First-principles data

We ran LAK ΔSCF on r²SCAN geometries on an O atom (bonded to 2 Hf at 2.00 to 2.03 Å and 1 Ti at 2.15 Å; 2.9 Å from the defect's centre; 2.1 Å into the monoclinic HfO2(001) from the electrode's outer plane) at interstitial N (0.4 Å outside the electrode's outer plane) in a stack of monoclinic HfO2(001) between Ti3AlC(001) electrodes (remark: atoms' shifts narrowly missed their lab check; one small model of the interface; the stack's own moments are left out; the shift's zero is unsure by a few tenths of an eV) and found that its O 1s core-level shift relative to the mean binding energy 3 to 5.5 Å from the metal in defect-free monoclinic HfO₂(001) is -0.89 eV.
When an O atom (of a hydroxyl; neighbours In at 2.11 Å (which has 5 O), In at 2.15 Å (5 O); H at 0.990 Å; 0.99 Å from the defect) at interstitial H (charge +1; as a hydroxyl; nearest metals In at 2.6 Å, In at 2.6 Å, In at 2.7 Å, In at 3.2 Å and In at 3.5 Å) in amorphous In-Ga-Zn-O (In:Ga:Zn = 4:1:1) is calculated with HSE06 ΔSCF on r²SCAN geometries (remark: a learned potential made the glass; the structure isn't a minimum in HSE06; without the cell's charged background, about 0.2 eV higher per unit of positive charge), the O 1s core-level shift (CLS) from the mean O binding energy in the pristine film is 1.09 eV.